DFT results

an O vacancy with added 2 H near the interface of amorphous HfO2 on amorphous InGaZn4O7 (1.8 Å into the amorphous HfO2 from interface 1) was studied in HSE06 hybrid DFT (remark: one site in one model; the defect moves or rebonds away from this site; a lower structure may be missing; the passivant doesn't stay bonded at the defect; not checked against measurements), where its binding energy (positive if bound) relative to 2 separate atoms of interstitial H 4.7 Å into the amorphous HfO2 (Fermi level at the VBM of amorphous InGaZn4O7) equals -2.24 eV, its binding energy (positive if bound) relative to 2 separate atoms of interstitial H 4.7 Å into the amorphous HfO2 (Fermi level at mid-gap of amorphous InGaZn4O7) equals -2.24 eV and its binding energy (positive if bound) relative to 2 separate atoms of interstitial H 4.7 Å into the amorphous HfO2 (Fermi level at the CBM of amorphous InGaZn4O7) equals -2.24 eV.